| Formula | Symmetry | System | Method | Remark | Total spin magnetic moment of the cell [μ_B] | Largest local spin magnetic moment μ_spin [μ_B] |
|---|---|---|---|---|---|---|
| trigonal Se | P3121, trigonal | Mo_Se defect, doped with 5.56% molybdenum | rVV10 | doubtful: the moment doesn't fit the electron count, so bands are partly filled on this k-mesh | 1.557 | 1.011 |
| ordered BaSe0.25Te0.75 | Pmmm, orthorhombic | neutral V_Ba defect (site 3 of 3), 32-site supercell | DFT (PBEsol) | doubtful: the moment doesn't fit the electron count, so bands are partly filled on this k-mesh | 0.738 | 0.111 |
| FeSO4F | C2/c, monoclinic | Ti_Fe defect, on 1 of 4 sublattice sites | DFT (PBEsol) | not the ground state | 14 | 3.850 |
| In2Ga4AsSb5 | P3m1, trigonal | Sn_Sb defect (site 3 of 5), on 1 of 15 sublattice sites | r2SCAN meta-GGA | doubtful: the moment doesn't fit the electron count, so bands are partly filled on this k-mesh | 0.556 | 0.065 |